Computed values

Q: What does r2SCAN+U give for YFeW2O8 (space group P-1, No. 2) (at 600 kelvin)?
A: The κL along a in a single 100 nm grain is 1.9 W/m·K, the b-axis κph within one 100 nm crystallite is 1.3 W/m·K and the intragrain lattice thermal conductivity along c for a grain size of 100 nm is 1.5 W/m·K.